According to DFT-r2SCAN, InAu2MgBa (space group I-4m2) has a unscreened plasma energy of free electrons of 4.79 eV, a least unscreened plasma energy over polarisations of 4.00 eV, a lowest plasmon of 8.09 eV, a plasmonic quality −ε1/ε2 at 633 nm of 1.2, a sunlight absorbed by an opaque piece of 33 % and a daylight through a 10 nm film of 42 %.
At the DFT-r2SCAN level, IrYLa (space group C2/m) shows a field gradient Vzz (La) of 12.6 ×10²¹ V/m², a field gradient's asymmetry (La) of 0.02, a quadrupole coupling size (La) of 62.9 MHz, a highest NQR line (La) of 13.5 MHz, a field gradient Vzz (Y) of -1.16 ×10²¹ V/m² and a field gradient's asymmetry (Y) of 0.63.
At the r2SCAN+rVV10 level, IrLa4AsTe2 (space group P2/m) shows a states at the Fermi level per eV per atom of its element (Te 5p) of 0.081.
At the DFT-r2SCAN level, Sn4Cu3 (space group R-3m) shows a states at the Fermi level per eV per atom of its element (Cu 3d) of 0.098, a states at the Fermi level per eV per atom of its element (Sn 5s) of 0.094 and a states at the Fermi level per eV per atom of its element (Sn 5p) of 0.36.
At the DFT-r2SCAN level, Al2Ga4O9 (space group P-3c1) shows an elastic constant (C11) of 438 GPa, an elastic constant (C12) of 180 GPa, an elastic constant (C13) of 133 GPa, an elastic constant (C33) of 415 GPa, an elastic constant (C44) of 102 GPa and an elastic constant (C14) of 21.2 GPa.
At the DFT-r2SCAN level, ordered Hf0.75Ti0.25 (space group Imm2) shows a formation energy of 0.04 eV per atom.
According to r2SCAN+rVV10, UIn2Br4F2 (space group C2/m) has a net magnetic moment of 0.22 μB per atom.
According to DFT-r2SCAN, LiMoO6P (space group P21/c) has an elastic constant (C46) of -1.4 GPa.
At the DFT-r2SCAN level, HfSc2Se4 (space group C2/m) shows a quadrupole coupling size (Hf) of 1592 MHz and a highest NQR line (Hf) of 329 MHz.
At the DFT-r2SCAN level, In2WTi5 (space group I4/mmm) shows a formation energy of -0.19 eV per atom.
According to DFT-r2SCAN, Pb3O4 (space group P42/mbc) has an elastic constant (C11) of 49.2 GPa, an elastic constant (C12) of 48.4 GPa, an elastic constant (C13) of 30.7 GPa, an elastic constant (C33) of 115 GPa, an elastic constant (C44) of 16.1 GPa and an elastic constant (C66) of 28.7 GPa.
At the DFT-r2SCAN level, InPd14Sb (space group P4/mmm) shows a shear modulus of 44.2 GPa, a Young's modulus of 122 GPa, a Poisson ratio of 0.38, a density of 11.6 g/cm³, a hydrostatic bulk modulus of 174 GPa and a universal anisotropy index of 2.2.